Computed values

non-crystalline InGaZnO$_{4}$ formed by cooling at 3 kelvin per picosecond, hydroxyl's H at interstitial H (charge +1)
functional: r2SCAN
remark: such values missed their lab check, which had only other elements; a learned potential made the glass; some sites include a lasting rearrangement of the glass
²H nuclear quadrupole coupling constant C_Q (mean absolute value, 33 sites): 0.232 MHz
magnitude of the ²H NQCC C_Q, lowest of 33 sites: 0.128 MHz
upper end of the range of ²H C_Q magnitudes at 33 sites: 0.299 MHz
variability (1 SD) in the magnitude of the ²H QCC (C_Q) across 33 sites: 0.044 MHz
size of the quadrupole coupling C_Q of ²H, mean over the 3 sites where its O is bonded to 2 In: 0.247 MHz
²H nuclear quadrupole coupling constant C_Q for H on O coordinated to 2 In and 1 Zn (mean absolute value, 5 sites): 0.271 MHz